HSE06-D3(BJ)//r²SCAN+rVV10 run on hydroxylated monoclinic ZrO2 (001) with a bridging OH density of 7.5 nm⁻², reaction O-Ti(OiPr)3* + H2O → O-Ti(OH)(OiPr)2* + iPrOH (co-reactant's ligand exchange; following O-H* + Ti(OiPr)4 → O-Ti(OiPr)3* + iPrOH; the grafted Ti is bonded to two O and one OH of the surface), A_cell = 1.07 nm² finished: lowest unoccupied level of the slab (after the step, with any gaseous product gone, relative to vacuum) = -1.72 eV
HSE06-D3(BJ)//r²SCAN+rVV10 run on β-Si3N4(0001) with 6.0 NH2 and 6.0 NH per nm², reaction N-SiH2Cl* + N → N-SiHCl* + NH (hydrogen abstraction by a radical; following N-H* + SiH2Cl2 → N-SiH2Cl* + HCl; the grafted Si is bonded to one NH of the surface), 1.50 nm² cell finished: lowest unoccupied level of the slab (after the step, with any gaseous product gone, relative to vacuum) = -2.50 eV
HSE06-D3(BJ)//r²SCAN+rVV10 run on H-covered AlN(000-1), reaction SiH2Cl2(g) + H* → SiH2Cl* + HCl(g) (exchange with a surface group; the molecule's Cl atom bonds to the surface group's H atom, and the rest of the molecule stays on the surface) at a surface N atom, H on three top atoms in four, 1.00 nm² cell (remark: its k-points omit Γ, so the gap may be too wide) finished: lowest unoccupied level of the slab (after the step, with any gaseous product gone, relative to vacuum) = -0.89 eV
HSE06-D3(BJ)//r²SCAN+rVV10 run on Ge(100)-(2×1), with one H on each dimer atom, etch step (*Ge)2Ge(OH)2 + H2O(g) + H2O(g) → (*Ge)Ge(OH)3 + *GeH + H2O(g) (H2O breaking the Ge-Ge back bond, with a second H2O as the proton's relay; once the site has reacted with 1 H2O), 1.28 nm² cell (remark: its k-points omit Γ, so the gap may be too wide) finished: lowest unoccupied level of the slab (after the step, with any gaseous product gone, relative to vacuum) = -3.23 eV
HSE06-D3(BJ)//r²SCAN+rVV10 run on OH-functionalized amorphous SiO2 (4.1 groups/nm²), reaction O-H* + O-BH2* → (O)2BH* + H2 (later ligand exchange; following O-H* + BH3 → O-BH2* + H2; the grafted B is bonded to one O and one OH of the surface), A_cell = 1.45 nm² (remark: one patch of a glass that a learned potential made) finished: lowest unoccupied level of the slab (after the step, with any gaseous product gone, relative to vacuum) = -1.56 eV
HSE06-D3(BJ)//r²SCAN+rVV10 run on α-Al2O3(0001) hydroxylated to 15.3 bridging OH/nm², reaction O-Ti(OiPr)3* + H2O → O-Ti(OH)(OiPr)2* + iPrOH (co-reactant's ligand exchange; following O-H* + Ti(OiPr)4 → O-Ti(OiPr)3* + iPrOH; the grafted Ti is bonded to one O and two OH of the surface), A_cell = 1.37 nm² finished: lowest unoccupied level of the slab (after the step, with any gaseous product gone, relative to vacuum) = -1.12 eV